DFT (r2SCAN) gives Zn17Zr18N36 [P3m1, No. 156] a net magnetic moment of 0.00 μB/atom.

r2SCAN+rVV10 predicts that CdAl3SnAs5 [P2_1, No. 4] has a net magnetic moment of 0.00 μB/atom.

DFT (r2SCAN) predicts that V5O12 [P-1, No. 2] (remark: the magnetic order is undecided) has a net magnetic moment of 0.06 μB/atom.

DFT (r2SCAN) gives MoO3 [I23, No. 197] a net magnetic moment of 0.00 μB/atom.

DFT (r2SCAN) predicts that half-Heusler MgCuSb has a net magnetic moment of 0.00 μB/atom.

DFT (r2SCAN) predicts that ZnScAlO4 [P2/m, No. 10] has a net magnetic moment of 0.00 μB/atom.

DFT (r2SCAN) predicts that Ca3AuN [Pm-3m] has a net magnetic moment of 0.00 μB/atom.

DFT (r2SCAN) predicts that W42Tc6Si11 [Pm, No. 6] has a net magnetic moment of 0.00 μB/atom.